Ruthenium at the aluminum position (Ru(Al)) in alpha-Al2O3 (charge 0, spin 1/2, about C3 symmetry, nucleus: Al with 6 O at 1.85 to 1.97 Å, 2.81 Å from the atom with the most spin, mean of 3 alike) was studied in DFT-HSE06, where its ²⁷Al quadrupolar coupling constant equals -1.65 MHz, its asymmetry parameter η equals 0.60 and its N↑ − N↓ in the atom's Voronoi cell equals 0.001 electrons. Within DFT-HSE06, Ir on Al's site in wurtzite AlN in P63mc (charge -1, spin 3/2, about C3v symmetry, nucleus: Al with 4 N at 1.88 to 1.90 Å, 5.3 Å from the atom with the most spin, mean of 6 alike) is found to have a ²⁷Al quadrupolar coupling constant of 1.83 MHz, an asymmetry parameter η of 0.38 and a N↑ − N↓ in the atom's Voronoi cell of 0.001 electrons.